* Ni3CuAuAg3Sn4 (P2/m): BLYP (remark: doubtful: the cell and its end members may not have kept one structure) ΔH_mix relative to Ni3Au2Ag3Sn4 (P2/m) and Ni3Cu2Ag3Sn4 (P2/m) 16.51 meV atom⁻¹